Computed values

According to transition-state theory with Eckart tunneling on r²SCAN-D4//ωB97X-D3(BJ), the gas-phase reaction WCl5 + Si(OH)(CH3)(OSiH3)2 → W(OSi(CH3)(OSiH3)2)Cl4 + HCl (second reactant: a molecular model of a silanol beside a methyl; surface modeled: a low-k organosilicate) (remark: not checked against measurements; overstated, as the saddle lies below the reactants; strong spin-orbit coupling is left out) has a log10 of the rate constant in cm³ molecule⁻¹ s⁻¹ (100 °C, high-pressure limit) of -13.8, a log10 of the rate constant in cm³ molecule⁻¹ s⁻¹ (200 °C, high-pressure limit) of -14.4, a log10 of the rate constant in cm³ molecule⁻¹ s⁻¹ (300 °C, high-pressure limit) of -14.8 and a log10 of the rate constant in cm³ molecule⁻¹ s⁻¹ (400 °C, high-pressure limit) of -15.0.

According to transition-state theory with Eckart tunneling on ωB97M-V//ωB97X-D3(BJ), the gas-phase addition MoO2F2 + Si2H6 → MoO(SiH3O)(SiH3)F2 (remark: not checked against measurements; may be far slower at low pressure) has a log10 of the rate constant in cm³ molecule⁻¹ s⁻¹ (100 °C, high-pressure limit) of -30.9, a log10 of the rate constant in cm³ molecule⁻¹ s⁻¹ (200 °C, high-pressure limit) of -27.4, a log10 of the rate constant in cm³ molecule⁻¹ s⁻¹ (300 °C, high-pressure limit) of -25.2 and a log10 of the rate constant in cm³ molecule⁻¹ s⁻¹ (400 °C, high-pressure limit) of -23.6.

At the transition-state theory with Eckart tunneling on PBE0-D3(BJ)//ωB97X-D3(BJ) level, the gas-phase abstraction Ir(EtCp)(cod) + OH → Ir(cyclo[CH2CH2CHCHCH2CHCHCH])(EtCp) + H2O (cod: 1,5-cyclooctadiene) (remark: not checked against measurements; overstated, as the saddle lies below the reactants) shows a log10 of the rate constant in cm³ molecule⁻¹ s⁻¹ (100 °C, high-pressure limit) of -9.7, a log10 of the rate constant in cm³ molecule⁻¹ s⁻¹ (200 °C, high-pressure limit) of -10.3, a log10 of the rate constant in cm³ molecule⁻¹ s⁻¹ (300 °C, high-pressure limit) of -10.7 and a log10 of the rate constant in cm³ molecule⁻¹ s⁻¹ (400 °C, high-pressure limit) of -11.1.

According to transition-state theory with Eckart tunneling on r²SCAN-D4//ωB97X-D3(BJ), the gas-phase ligand exchange SnCl4 + BH3 → SnHCl3 + BH2Cl (remark: not checked against measurements; overstated, as the saddle lies below the reactants) has a log10 of the rate constant in cm³ molecule⁻¹ s⁻¹ (100 °C, high-pressure limit) of -11.7, a log10 of the rate constant in cm³ molecule⁻¹ s⁻¹ (200 °C, high-pressure limit) of -11.9, a log10 of the rate constant in cm³ molecule⁻¹ s⁻¹ (300 °C, high-pressure limit) of -12.0 and a log10 of the rate constant in cm³ molecule⁻¹ s⁻¹ (400 °C, high-pressure limit) of -12.0.

At the transition-state theory with Eckart tunneling on PBE0-D3(BJ)//ωB97X-D3(BJ) level, the gas-phase reaction MoCl5 + cyclo[NHSiH2NHSiH2] → Mo(NHSiH2NHSiH2Cl)Cl4 (second reactant: a molecular model of a silazane ring of two Si; surface modeled: silicon nitride) (remark: not checked against measurements; a structure keeps a stray imaginary mode; overstated, as the saddle lies below the reactants) shows a log10 of the rate constant in cm³ molecule⁻¹ s⁻¹ (100 °C, high-pressure limit) of -9.6, a log10 of the rate constant in cm³ molecule⁻¹ s⁻¹ (200 °C, high-pressure limit) of -10.2, a log10 of the rate constant in cm³ molecule⁻¹ s⁻¹ (300 °C, high-pressure limit) of -11.1 and a log10 of the rate constant in cm³ molecule⁻¹ s⁻¹ (400 °C, high-pressure limit) of -11.8.

At the transition-state theory with Eckart tunneling on r²SCAN-D4//ωB97X-D3(BJ) level, the gas-phase ligand exchange Rh(CH2CHCHCH2)Cp + AlH3 → RhH(CH2CHCHCH2) + AlH2Cp (remark: not checked against measurements; in ωB97M-V at 300 °C it's limited by the products' separation, so only an upper bound; one step's saddle wasn't found in DFT) shows a log10 of the rate constant in cm³ molecule⁻¹ s⁻¹ (100 °C, high-pressure limit) of -28.6, a log10 of the rate constant in cm³ molecule⁻¹ s⁻¹ (200 °C, high-pressure limit) of -23.9, a log10 of the rate constant in cm³ molecule⁻¹ s⁻¹ (300 °C, high-pressure limit) of -20.9 and a log10 of the rate constant in cm³ molecule⁻¹ s⁻¹ (400 °C, high-pressure limit) of -18.8.

At the transition-state theory with Eckart tunneling on PW6B95-D3(BJ)//ωB97X-D3(BJ) level, the gas-phase oxidative addition Rh(MeCp) + NH3 → RhH(MeCp)(NH2) (remark: the same calculation in ωB97M-V missed its lab check on rates; needs a change of spin, so may be far slower; may be far slower at low pressure) shows a log10 of the rate constant in cm³ molecule⁻¹ s⁻¹ (100 °C, triplet path, high-pressure limit) of -15.9, a log10 of the rate constant in cm³ molecule⁻¹ s⁻¹ (200 °C, triplet path, high-pressure limit) of -15.4, a log10 of the rate constant in cm³ molecule⁻¹ s⁻¹ (300 °C, triplet path, high-pressure limit) of -15.0 and a log10 of the rate constant in cm³ molecule⁻¹ s⁻¹ (400 °C, triplet path, high-pressure limit) of -14.7.

According to transition-state theory with Eckart tunneling on r²SCAN-D4//ωB97X-D3(BJ), the gas-phase reaction MoO2Br2 + Si(OH)(NH2)3 → MoO2(OSi(NH2)3)Br + HBr (second reactant: a molecular model of a silanol on nitride; surface modeled: silicon nitride) (remark: not checked against measurements; another of the model's groups binds in the highest saddle, which may lie too low) has a log10 of the rate constant in cm³ molecule⁻¹ s⁻¹ (100 °C, high-pressure limit) of -15.0, a log10 of the rate constant in cm³ molecule⁻¹ s⁻¹ (200 °C, high-pressure limit) of -15.5, a log10 of the rate constant in cm³ molecule⁻¹ s⁻¹ (300 °C, high-pressure limit) of -15.7 and a log10 of the rate constant in cm³ molecule⁻¹ s⁻¹ (400 °C, high-pressure limit) of -15.9.

According to transition-state theory with Eckart tunneling on PBE0-D3(BJ)//ωB97X-D3(BJ), the gas-phase oxidative addition RhCp(CO) + CH3CH2I → Rh(C2H5)CpI(CO) (remark: the same calculation in ωB97M-V missed its lab check on rates; overstated, as the saddle lies below the reactants; may be far slower at low pressure; backside and radical paths weren't searched) has a log10 of the rate constant in cm³ molecule⁻¹ s⁻¹ (100 °C, high-pressure limit) of -11.5, a log10 of the rate constant in cm³ molecule⁻¹ s⁻¹ (200 °C, high-pressure limit) of -12.4, a log10 of the rate constant in cm³ molecule⁻¹ s⁻¹ (300 °C, high-pressure limit) of -12.9 and a log10 of the rate constant in cm³ molecule⁻¹ s⁻¹ (400 °C, high-pressure limit) of -13.2.

At the transition-state theory with Eckart tunneling on r²SCAN-D4//ωB97X-D3(BJ) level, the gas-phase reaction Hf(MeCp)2(CH3)2 + B(OH)(OSiH3)2 → Hf(OB(OSiH3)2)(MeCp)(CH3)2 + MeCpH (second reactant: a molecular model of boron's hydroxyl; surface modeled: silica; MeCpH: 1-methylcyclopentadiene) (remark: not checked against measurements; part of the path wasn't followed, so the barrier may be higher) shows a log10 of the rate constant in cm³ molecule⁻¹ s⁻¹ (100 °C, high-pressure limit) of -24.5, a log10 of the rate constant in cm³ molecule⁻¹ s⁻¹ (200 °C, high-pressure limit) of -22.8, a log10 of the rate constant in cm³ molecule⁻¹ s⁻¹ (300 °C, high-pressure limit) of -21.7 and a log10 of the rate constant in cm³ molecule⁻¹ s⁻¹ (400 °C, high-pressure limit) of -20.9.

At the transition-state theory with Eckart tunneling on PW6B95-D3(BJ)//ωB97X-D3(BJ) level, Ta(CH3)3Cl2 + Si2H6 → Ta(SiH3)(CH3)3Cl + SiH3Cl (silylation, gas phase) (remark: not checked against measurements) shows a log10 of the rate constant in cm³ molecule⁻¹ s⁻¹ (100 °C, high-pressure limit) of -38.0, a log10 of the rate constant in cm³ molecule⁻¹ s⁻¹ (200 °C, high-pressure limit) of -33.2, a log10 of the rate constant in cm³ molecule⁻¹ s⁻¹ (300 °C, high-pressure limit) of -30.1 and a log10 of the rate constant in cm³ molecule⁻¹ s⁻¹ (400 °C, high-pressure limit) of -27.9.

According to transition-state theory with Eckart tunneling on ωB97M-V//ωB97X-D3(BJ), the gas-phase ligand exchange Ti(N(CH3)2)3Cp + BH3 → TiH(N(CH3)2)2Cp + BH2N(CH3)2 (remark: not checked against measurements; in ωB97M-V at 300 °C it's limited by collisions, so only an upper bound; overstated, as the saddle lies below the reactants) has a log10 of the rate constant in cm³ molecule⁻¹ s⁻¹ (100 °C, high-pressure limit) of -9.2, a log10 of the rate constant in cm³ molecule⁻¹ s⁻¹ (200 °C, high-pressure limit) of -9.2, a log10 of the rate constant in cm³ molecule⁻¹ s⁻¹ (300 °C, high-pressure limit) of -9.1 and a log10 of the rate constant in cm³ molecule⁻¹ s⁻¹ (400 °C, high-pressure limit) of -9.1.